Simulation summary

According to transition-state theory on r2SCAN+rVV10, the reaction O-SiMe3* + NH3 → O-H* + SiMe3(NH2) (inhibitor's displacement; following O-H* + SiMe3(NMe2) → O-SiMe3* + HNMe2; the grafted Si is bonded to one O of the surface) on α-cristobalite SiO2(101) with 4.9 single silanols per nm² (1.63 nm² cell) (remark: not checked against measurements; a higher saddle may lie on the way) has a lg(r/s⁻¹) per free surface site, gas → TS, 1 Torr, 100 °C of -13.5, a lg(r/s⁻¹) per free surface site, gas → TS, 1 Torr, 200 °C of -10.4, a lg(r/s⁻¹) per free surface site, gas → TS, 1 Torr, 300 °C of -8.3, a lg(r/s⁻¹) per free surface site, gas → TS, 1 Torr, 400 °C of -6.8, a log10(k/s⁻¹) from the adsorbed state at 100 °C of -11.7 and a log10(k/s⁻¹) from the adsorbed state at 200 °C of -6.8. At the transition-state theory on rev-vdW-DF2//r2SCAN+rVV10 level, the etch step (*Si)3SiBr + H2O(g) → (*Si)2SiBr(OH) + *SiH (H2O breaking the Si-Si back bond) on Si(111), with one Br on each top Si atom (1.15 nm² cell) (remark: r2SCAN+rVV10 missed its lab check on barriers; a higher saddle may lie on the way) shows a common logarithm of the rate in s⁻¹ per empty site for crossing the barrier from the gas at 1 Torr and 25 °C of -39.8, a common logarithm of the rate in s⁻¹ per empty site for crossing the barrier from the gas at 1 Torr and 250 °C of -21.9 and a common logarithm of the rate in s⁻¹ per empty site for crossing the barrier from the gas at 1 Torr and 600 °C of -12.3. At the transition-state theory on rev-vdW-DF2//r2SCAN+rVV10 level, the etch step (*Ge)(*Si)(*SiCl)GeCl + HCl(g) → (*Ge)(*Si)GeCl2 + *SiHCl (HCl breaking the Ge-Si dimer bond) on Si0.5Ge0.5(100)-(2×1), with one Cl on each dimer atom (at the Ge that starts bonded to Cl at 2.16, Si at 2.41, Si at 2.47 and Ge at 2.44 Å, whose 2.47 Å bond breaks, 1.22 nm² cell) (remark: r2SCAN+rVV10 missed its lab check on barriers; a lower path may exist; one random arrangement of the alloy) shows a common logarithm of the rate in s⁻¹ per empty site for crossing the barrier from the gas at 1 Torr and 25 °C of -21.5, a common logarithm of the rate in s⁻¹ per empty site for crossing the barrier from the gas at 1 Torr and 250 °C of -10.9, a common logarithm of the rate in s⁻¹ per empty site for crossing the barrier from the gas at 1 Torr and 600 °C of -5.2 and a log10(k/s⁻¹) for barrier crossing from the adsorbed state at 25 °C of -14.6. At the transition-state theory on RPBE//r2SCAN+rVV10 level, the etch step (*N)2(*NH)SiF + CH3F(g) → (*N)2SiF2 + *NH(CH3) (CH3F breaking the Si-N back bond (to *NH)) on β-phase Si3N4 (0001) surface functionalized with fluorine at 6.0 atoms/nm² and NH at 6.0 groups/nm² (simulation cell of 1.50 nm²) (remark: r2SCAN+rVV10 missed its lab check on barriers; a lower path may exist) shows a common logarithm of the rate in s⁻¹ per empty site for crossing the barrier from the gas at 1 Torr and 25 °C of -68.2, a common logarithm of the rate in s⁻¹ per empty site for crossing the barrier from the gas at 1 Torr and 250 °C of -38.4 and a common logarithm of the rate in s⁻¹ per empty site for crossing the barrier from the gas at 1 Torr and 600 °C of -22.3.